Calculated properties

HMnOCl in Cmc21 | PBEsol+DMFT | long-time d-shell moment in the paramagnet (maximum over sites) 4.873 Bohr magnetons | maximum equal-time d-shell moment 4.885 Bohr magnetons
β-FeB | PBEsol+DMFT | long-time d-shell moment in the paramagnet (maximum over sites) 0.823 Bohr magnetons | maximum equal-time d-shell moment 1.856 Bohr magnetons | quasiparticle mass enhancement 1/Z 2.206